DFT results

1. amorphous InGaZnO4, In atom (bonded to 6 O; 2.94 Å from the defect) at an O vacancy holding two H (charge 0; as two H on metals; the missing O was bonded to 3 In and 1 Zn; nearest metals Zn at 1.9 Å, In at 2.2 Å, In at 2.2 Å, In at 2.3 Å and Zn at 3.0 Å): HSE06 on r2SCAN geometries (remark: such values missed their lab check, which had only other elements; a learned potential made the glass) quadrupole coupling C_Q of ¹¹⁵In -303 MHz
2. amorphous In-Ga-Zn-O (In:Ga:Zn = 4:1:1), In atom (bonded to 6 O; 3.77 Å from the defect) (the lower in coupling of 2 such) at an O vacancy (charge +2; the missing O was bonded to 2 In, 1 Ga and 1 Zn; nearest metals Ga at 2.3 Å, In at 2.3 Å, In at 2.5 Å, Zn at 2.7 Å and In at 3.6 Å): HSE06 on r2SCAN geometries (remark: such values missed their lab check, which had only other elements; a learned potential made the glass; includes a lasting rearrangement of the glass) quadrupole coupling C_Q of ¹¹⁵In -123 MHz
3. In2O3 (amorphous), In atom (bonded to 5 O at 2.05 to 2.23 Å), non-defective cell, melt-quench realization 2: LAK on r2SCAN geometries (remark: such values missed their lab check, which had only other elements; a learned potential made the glass) quadrupole coupling C_Q of ¹¹⁵In -140 MHz
4. amorphous In-Ga-Zn oxide (In:Ga:Zn = 3:1:2), In atom (bonded to 5 O at 2.06 to 2.17 Å), defect-free, quenched sample 6: r²SCAN (remark: such values missed their lab check, which had only other elements; a learned potential made the glass) quadrupole coupling C_Q of ¹¹⁵In 116 MHz, field-gradient asymmetry η 0.28